Ni2In-type YbH$_2$; DFT-HSE06; calculated band gap: 0.15 eV
SrAg$_2$Ge$_2$ (I4/mmm); DFT-r2SCAN; energy of formation: -0.36 eV per atom